When ordered Ta0.5Nb0.5Co3 (P-6m2, No. 187) (+1.2% axial strain in the [0001] direction) is calculated with PW91, the DOS near EF (about ±0.2 eV) is 0.921 states/eV per atom.
When TaZr2HfSi4 (Pmmm, No. 47) is calculated with PBE, the DOS near EF (about ±0.2 eV) is 0.493 states/eV per atom.
When ZnCdCa2S4 (P4/mmm, No. 123) is calculated with PBEsol (remark: doubtful), the DOS near EF (about ±0.2 eV) is 0.059 states/eV per atom.
When PtSeTe (P3m1, No. 156) is calculated with r2SCAN+rVV10, the DOS near EF (about ±0.2 eV) is 0.287 states/eV per atom and the average band velocity magnitude at EF is 4.996 10⁵ m/s.
We ran PBEsol on TaRuCoAl (P4mm) and found that its DOS near EF (about ±0.2 eV) is 0.571 states/eV per atom, its average band velocity magnitude at EF is 3.277 10⁵ m/s, its arithmetic mean of the Voigt and Reuss shear moduli is 95.43 GPa, its Young's modulus E in the Hill approximation is 250.9 GPa, its elastic constant C11 is 328.8 GPa and its elastic constant C12 is 188.5 GPa.
When AgIr (Cmmm, No. 65) (fixed IrCu cell) is calculated with PBEsol, the DOS near EF (about ±0.2 eV) is 0.935 states/eV per atom and the average band velocity magnitude at EF is 4.616 10⁵ m/s.
When Zn2EuGe2 (P4/nmm, No. 129) is calculated with PBE (remark: doubtful), the DOS near EF (about ±0.2 eV) is 0.481 states/eV per atom and the DOS spin polarization near EF is 53.08 %.
We ran r2SCAN on HfTi3CN3 (Amm2) (on the lattice of HfZr3CN3) and found that its DOS near EF (about ±0.2 eV) is 0.448 states/eV per atom.
When Bi2SbTe3 (P-3m1, No. 164) (-1.6% (0001) biaxial strain) is calculated with r2SCAN+rVV10, the DOS near EF (about ±0.2 eV) is 0.688 states/eV per atom.
When Sc2Ga2As3N (I4/mmm) (on the lattice of Sc2In2As3N) is calculated with PBEsol, the DOS near EF (about ±0.2 eV) is 0.214 states/eV per atom.
When Ca2Ag2SbAs (Pmm2, No. 25) is calculated with revPBE, the DOS near EF (about ±0.2 eV) is 0.301 states/eV per atom.
When PdPt3Fe4 (Cmmm, No. 65) (+0.5% (010) biaxial strain) is calculated with PBE, the DOS near EF (about ±0.2 eV) is 0.669 states/eV per atom, the DOS spin polarization near EF is -46.21 %, the largest local spin magnetic moment μ_spin is 2.954 Bohr magnetons, the strain energy Es is 0.758 meV/atom and the direction-averaged in-plane stress σip (positive for tension) is 1.980 GPa.